First-principles data

According to PBEsol, Sc5GeS5 in C2/m has a density of electronic states g(E) within roughly 0.4 eV on either side of the Fermi level of 0.216 states/eV per atom.
According to LDA, Pb replacing Co (12-fold site) in Co2Al5 in P6_3/mmc (1 of 8 replaced) has a density of electronic states g(E) within roughly 0.4 eV on either side of the Fermi level of 0.386 states/eV per atom.
According to BEEF-vdW, a sheet of NbWS2Te2 (remark: doubtful: the cells may differ in a second way, such as a distortion that only some of them made, so their differences needn't come from the stated change) has a density of electronic states g(E) within roughly 0.4 eV on either side of the Fermi level of 0.549 states/eV per atom.
At the PBEsol level, a neutral Hf self-interstitial in ordered Hf1.5Zr0.5Mn in P4/mmm (24-atom simulation cell) shows a density of electronic states g(E) within roughly 0.4 eV on either side of the Fermi level of 1.075 states/eV per atom.
At the PBEsol level, Ca replacing In in AgInSe2 in R-3m (14.3% Ca-doped) shows a density of electronic states g(E) within roughly 0.4 eV on either side of the Fermi level of 0.391 states/eV per atom.
According to HSE06, a neutral In-on-Al antisite (next to 10 Al and 2 In) in InAl8 in I4/mmm (27-atom simulation cell) (remark: doubtful) has a density of electronic states g(E) within roughly 0.4 eV on either side of the Fermi level of 0.394 states/eV per atom.
At the WC level, Sc3Ir2NiSn3 in P-62m (remark: doubtful) shows a density of electronic states g(E) within roughly 0.4 eV on either side of the Fermi level of 0.323 states/eV per atom.
According to PBEsol, a neutral C vacancy (site 1 of 3) in HfTi4C5 in R-3m (40-atom cell) has a density of electronic states g(E) within roughly 0.4 eV on either side of the Fermi level of 0.197 states/eV per atom.
At the r2SCAN+SOC level, Si replacing Al in Pt2CuAl in P4/mmm (1 of 8 replaced) shows a density of electronic states g(E) within roughly 0.4 eV on either side of the Fermi level of 0.213 states/eV per atom.
According to PBEsol, Zr4AsN2S in P-6m2 has a density of electronic states g(E) within roughly 0.4 eV on either side of the Fermi level of 0.348 states/eV per atom.
At the TM level, Y2Pt3NiGe4 in C222 (remark: doubtful: the cells may differ in a second way, such as a distortion that only some of them made, so their differences needn't come from the stated change) shows a density of electronic states g(E) within roughly 0.4 eV on either side of the Fermi level of 0.553 states/eV per atom.
According to rVV10, D019 WIr3 in P63/mmc has a density of electronic states g(E) within roughly 0.4 eV on either side of the Fermi level of 0.621 states/eV per atom.
At the r2SCAN level, a neutral Ti vacancy defect (site 3 of 4) in Ti4TaV3Si8 in Pmm2 (32-atom simulation cell) shows a density of electronic states g(E) within roughly 0.4 eV on either side of the Fermi level of 0.595 states/eV per atom.
According to r2SCAN+rVV10, Cu replacing Fe in FeB4 in Pnnm (1 of 8 replaced) has a density of electronic states g(E) within roughly 0.4 eV on either side of the Fermi level of 0.305 states/eV per atom.
According to vdW-DF, SnPtS3Te in P3m1 (remark: doubtful: it relaxed to a cell whose proportions differ from the given one's by over 8%) has a density of electronic states g(E) within roughly 0.4 eV on either side of the Fermi level of 0.401 states/eV per atom.
According to rev-vdW-DF2, Nb4AgAu11 in Cm (dopants far apart) has a density of electronic states g(E) within roughly 0.4 eV on either side of the Fermi level of 0.555 states/eV per atom.